Calculated properties

With Boltzmann equation in r²SCAN, with Ga's mass set to 27, we obtain for GaAl₂N₃ (Cmc2₁, #36) (temperature: 300, mass of: Ga, mass: 27.0) a r2SCAN Boltzmann-transport lattice thermal conductivity κ_lat at 300 K, averaged over x, y and z, with the mass of one element artificially changed of 245.47 W m⁻¹ K⁻¹, a maximum directional κL at 300 K from the r2SCAN phonon Boltzmann transport equation with one element's mass modified of 255.84 W m⁻¹ K⁻¹, a κ_lat along the lowest-conductivity axis (T = 300 K, BTE, r²SCAN, mass of one atomic species changed) of 238.50 W m⁻¹ K⁻¹, a κL,max/κL,min at 300 K (r²SCAN, BTE, mass of one element modified) of 1.07, a mean phonon thermal conductivity of the isotopically pure crystal at 300 K from the Boltzmann transport equation in r2SCAN, with the mass of one element altered of 250.16 W m⁻¹ K⁻¹ and a mean phonon Γ/ω at 300 K (r2SCAN BTE, atomic mass of one species altered) of 0.21 %.
Calculations on fluorite-type NiSi₂ with r²SCAN yield a bulk modulus of 163 GPa.